Calculated properties

With harmonic transition-state theory on RPBE//rev-vdW-DF2, we obtain for the decomposition of surface-bound CFO to surface-bound CO and fluorine adatom on Ir(111) a log10 of the rate constant of the forward reaction in s⁻¹ at 200 °C of 11.6, a log10 of the rate constant of the forward reaction in s⁻¹ at 300 °C of 11.9, a log10 of the rate constant of the forward reaction in s⁻¹ at 400 °C of 12.1 and a log₁₀(k_−1/s⁻¹), reverse step, per site with θ = 1 for each reacting adsorbate, T = 300 °C of 3.4. Calculations on the gas-phase dissociative electron attachment e⁻ + BCl(OMe) → BCl + OCH3⁻ with CCSD(T)//ωB97X-D3(BJ) (remark: not checked against measurements) yield a 0 K thermochemical limit for the reaction of 2.48 eV. Calculations on a Pt substitutional adjacent to an As substitutional in diamond cubic Si (space group Fd-3m) (q = 0, S = 1/2, approximate Cs symmetry) with HSE yield a total spin population on the As atoms of 0.01 electrons, a total spin population on the Pt atoms of 0.24 electrons and a total spin population on the Si atoms of 0.74 electrons. With GGA-PBEsol, we obtain for diffusion of the Sc self-interstitial along the coincidence interface of Al3Sc(111) with N-terminated TiN(111) (lattices matched 1:4 by surface cells, in-plane rotation 0°, TiN lattice strained to fit by -3.4% and -3.4%) (remark: the same calculation in r2SCAN missed its lab check; an idealized interface; the defect's lowest form includes an antisite, and might come apart) a segregation energy referenced to the identical defect in bulk Al<sub>3</sub>Sc (negative values favor segregation) of -1.95 eV. Calculations on a Ga atom (bonded to 5 O; 3.80 Å from the defect) at an O vacancy holding two H (charge +2; as one H on metal and a hydroxyl; the missing O was bonded to 2 Ga and 1 Zn; nearest metals Ga at 1.8 Å, Ga at 1.9 Å, Zn at 2.3 Å, Zn at 2.7 Å and Zn at 3.6 Å) in a-Ga-Zn-O (cation ratio Ga:Zn = 1:2) with HSE06 on r2SCAN geometries (remark: such values missed their lab check; a learned potential made the glass) yield a nuclear quadrupole coupling constant C_Q of ⁷¹Ga of 36.9 MHz. With ωB97X-D3(BJ), we obtain for an intermediate formed when TaCl<sub>5</sub> undergoes gas-phase ligand exchange with Al(CH<sub>3</sub>)<sub>3</sub> to yield Ta(CH<sub>3</sub>)Cl<sub>4</sub> and Al(CH<sub>3</sub>)<sub>2</sub>Cl (2S+1 = 1, both reactant-side and product-side bonds present) an Al-Cl bond distance (bond that forms during the reaction) of 2.25 Å and a Mayer bond order of the Al–Cl bond formed in the reaction of 0.62. With PBEsol (partly with r2SCAN force constants) + T-matrix and Boltzmann transport, we obtain for Cr at the B position in cubic BP (+1 charge state with 2 unpaired e⁻, excluding scattering by free carriers) (remark: the same calculation in r2SCAN missed its lab check on dopants that give free carriers; leaves out scattering by the defect's spin or reorientation; from a small supercell, whose images affect the defect strongly) a defect density required to reduce the lattice thermal conductivity by 10% at room temperature of 1.2e+18 per cm³ and a defect density required to reduce the lattice thermal conductivity by 50% at room temperature of 2.6e+19 per cm³. Calculations on the band of the Ga-N stretch of NH2 bonded to Ga (mixed with the torsion of NH2 bonded to Ga; motion of the slab's own bonds; 10 modes per cell) on GaN(0001), with NH2 on three in four of the top Ga atoms and NH3 on the rest (1.0 nm² cell) with GGA-PBEsol (remark: not checked against measurements; the slab has an unscreened polarization field) yield an infrared band strength per cell for out-of-plane polarisation of 59 km/mol. Calculations on the reaction [C6H5N]H* + MoO2Cl2 → [C6H5N]MoO2Cl* + HCl at a full inhibitor layer of aniline (bound by aniline + OH* → C6H6N* + H2O; 3.4 per nm²) on amorphous SiO2 with 4.1 OH per nm² (1.45 nm² cell) with HSE06-D3(BJ)//r2SCAN+rVV10 (remark: not checked against measurements; one patch of a glass that a learned potential made; the slab has a lower form) yield a ΔE‡ relative to the separated reactants of 1.09 eV, an activation energy from the adsorbed state of 1.78 eV, a ΔE<sub>rxn</sub> (separated reactants → adsorbed products) of 0.66 eV and a net reaction energy with reactants and products at infinite separation of 0.51 eV. With ωB97X-D3(BJ), we obtain for gaseous SnMe2I2⁺ (doublet, rearranged, cation of: diiododimethyltin) a zero-point energy E<sub>ZP</sub> of 2.029 eV. With rev-vdW-DF2, we obtain for CH<sub>2</sub>CCC on Ru(10-15) a nearest surface Ru distance from adsorbate C of 1.99 Å, a max. C-C bond length (adsorbate) of 1.41 Å and a max. C-H bond length (adsorbate) of 1.10 Å. Calculations on a C atom (bonded to 3 H and C; one of 2 alike) of intact adsorbed AlMe2(OiPr) on amorphous Al2O3 with 7.2 OH per nm² (coverage 0.90 per nm²) with r2SCAN on r2SCAN+rVV10 geometries (remark: one small patch, and a learned potential made the glass; the surface is metastable, as it has a lower form; a bond of the surface opens) yield a Bader effective charge of carbon in the ground state of 0.02 e, a Bader atomic charge q(C) in the core-hole final state, hole charge counted of -1.10 e, a number of electrons gained by the adsorbate on core-hole formation from Bader analysis, which overestimates the charge transfer of 0.07 and a max–min spread in initial-state C 1s chemical shifts among like atoms of 0.07 eV.